Calculated properties

compound  method  min. d(Ti-F) (central atom–ligand) [Å]  upper end of the range of central Ti to ligand F distances [Å]  Ti-O internuclear separation (center-ligand) [Å]  IAO atomic charge at the Ti centre [e]  QTAIM charge on the central Ti [e]
gaseous TiF4(OMe2)  PBE0-D3(BJ)  1.752  1.764  2.263  1.77  2.50